formula	space group	case	method	surface energy γ [J/m2]
foordite (tin niobate)	-	(100)-oriented surface	r2SCAN	0.43
Ca2Ir	I4/mcm	(110) surface	r2SCAN	0.77